Compound & Symmetry & Case & Method & Result \\
\hline
MgRh2IrSnGe & Pnma, No. 62 & (210) slab & r2SCAN meta-GGA & specific surface energy 1.31 J/m² \\
LiSbO3 & R-3, No. 148 & - & r2SCAN meta-GGA & shear modulus of elasticity 27 GPa; E-modulus 73 GPa \\
TlGa3F12 (thallium gallium fluoride) & R-3m, No. 166 & - & r2SCAN meta-GGA & mass per unit volume 3.77 g/cm^3; E_compound − E_competing phases 30 meV per atom; crystal binding energy relative to isolated atoms 3.97 eV atom⁻¹ \\
Sr7Ru2O12 & Pbam & face: (2 0 3) & PBEsol, with faces that a learned potential relaxed and DFT didn't & energy of formation of a 5 nm nanocrystal based on surface slabs optimised with an ML potential instead of DFT -2.174 eV atom⁻¹ \\
MnGaO3 & P-1 & - & r2SCAN meta-GGA & shear modulus of elasticity 63 GPa; E-modulus 166 GPa \\
LaP3N6 & Pa-3, No. 205 & - & HSE06 hybrid DFT & calculated E_g 4.77 eV \\
Sr2CaF6 (strontium calcium fluoride) & I4/mmm, No. 139 & - & HSE06 hybrid DFT & calculated smallest direct band-gap energy E_g,dir 9.19 eV \\
Cu2HgGeSeS3 & Cm & - & r2SCAN meta-GGA & mass per unit volume 5.78 g/cm^3; E_compound − E_competing phases 24 meV per atom; crystal binding energy relative to isolated atoms 3.30 eV atom⁻¹ \\
Tl2MoO4 (thallium molybdenum oxide) & C2, No. 5 & - & r2SCAN+rVV10 & shear modulus of elasticity 12 GPa; E-modulus 32 GPa \\
Ba5Al4Ge2O7 & P-31c, No. 163 & - & r2SCAN meta-GGA & calculated E_g 0.54 eV \\
BaReF6 & R-3m & - & HSE06 hybrid DFT & calculated E_g 4.07 eV \\
intermetallic Pt2Cd5 & Ibam, No. 72 & - & r2SCAN meta-GGA & mass per unit volume 11.69 g/cm^3; E_compound − E_competing phases 32 meV per atom; crystal binding energy relative to isolated atoms 2.68 eV atom⁻¹; D(E_F) 0.36 per eV per atom \\
intermetallic K2Na13 & P42/mnm, No. 136 & (211) slab & r2SCAN meta-GGA & work function 2.47 eV \\
CaPb3Ru4O14 (calcium lead ruthenium oxide) & R-3m, No. 166 & - & r2SCAN meta-GGA & cell volume per atom 12.3 Å³/atom \\
Al4RhF15 (aluminum rhodium fluoride) & R-3c, No. 167 & (11-20) slab & the study of adsorption in HSE06+D4 (starting from r2SCAN's structures) & HSE06-D4 adsorption energy of CO -2.58 eV \\
LaY2B6 (lanthanum yttrium boride) & R-3m, No. 166 & (20-25) slab & r2SCAN meta-GGA & specific surface energy 1.57 J/m² \\
NaCu4S3 & R-3m & element: Cu & r2SCAN meta-GGA & avg. E_bind per interstitial Cu atom -0.31 eV; volumetric swelling on copper uptake 20.6 %; energy of the Cu-filled structure relative to competing phases 80 meV per atom \\
Si6O5(PO4)5 & P1, No. 1 & - & r2SCAN meta-GGA & mass per unit volume 2.73 g/cm^3; E_compound − E_competing phases 57 meV per atom; crystal binding energy relative to isolated atoms 5.80 eV atom⁻¹ \\
Be18Zr19Te18 (beryllium zirconium telluride) & Pmm2, No. 25 & (001) slab & r2SCAN meta-GGA & ΔE_ads of undissociated CH4 at the r²SCAN level -0.26 eV \\
AgCu2TaTe2S2 & Cmm2 & - & r2SCAN meta-GGA & mass per unit volume 5.92 g/cm^3; E_compound − E_competing phases 33 meV per atom; crystal binding energy relative to isolated atoms 4.12 eV atom⁻¹ \\
AgBiS2 & P4/mmm & (103) surface & r2SCAN+rVV10 & specific surface energy 0.38 J/m² \\
K2RuH6 (potassium ruthenium hydride) & Fm-3m, No. 225 & - & r2SCAN+rVV10 & mass per unit volume 2.24 g/cm^3; E_compound − E_competing phases 260 meV per atom; crystal binding energy relative to isolated atoms 2.53 eV atom⁻¹ \\
KTmZrSe4 (potassium thulium zirconium selenide) & P-1, No. 2 & - & r2SCAN+rVV10 & shear modulus of elasticity 18 GPa; E-modulus 45 GPa \\
La47Ni15ZnC & Cm & - & r2SCAN meta-GGA & cell volume per atom 30.1 Å³/atom \\